DFT results

r2SCAN predicts that the (110) surface of Zr3Ni (I-42m) has a surface energy of 1.59 J/m².
r2SCAN predicts that the (0001) surface of Hf3Hg2B5 (P-3m1) has a surface energy of 0.40 J/m².
PBEsol predicts that the (021) surface of NiGa16Sn7O40 (Pmm2) (ISPIN = 1) (remark: may be polar) has a surface energy of 0.92 J/m².
r2SCAN gives the (001) surface of CaYNiGa3 (Pmmn) (ISPIN = 1) a surface energy of 0.51 J/m².
r2SCAN gives the (114) surface of Ac3Cu4Si4 (Immm) a surface energy of 1.06 J/m².
r2SCAN predicts that the (101) surface of Rb2CaSiO4 (I-4) (remark: may be polar) has a surface energy of 0.65 J/m².
r2SCAN gives the (10-2) surface of ordered BeGeSb0.5As1.5 (C2) a surface energy of 0.87 J/m².
r2SCAN predicts that the (110) surface of Sc2MgCu2 (P4/mbm) has a surface energy of 1.42 J/m².